First-principles data

* Ta2GaCl6 (C2/m), on the lattice of V2GaCl6: r²SCAN+rVV10 mean distance to the nearest neighbour 2.544 Å, mean distance from the Ta site to its 6 nearest neighbours 2.517 Å